1. O at the [1-210](10-12) STGB in hcp Ti (tilt axis [1-210], boundary plane (10-12)), Γ = 1/0.81 atoms/nm²: r2SCAN (remark: this method missed its lab check; the host has moments that may be an artifact) E_seg at the most stable segregation site, relative to an interstitial site in bulk Ti (negative if bound) -0.10 eV